Calculated properties

At the HSE06@PBE level, LiAsO$_{3}$ (No. 167) shows a calculated band gap of 4.25 eV.
According to DFT (PBE), ZrPbLi$_{2}$Se$_{4}$ (No. 25) (at 2 GPa) (remark: doubtful: so small a gap may close between the k-points) has a calculated band gap of 0.06 eV.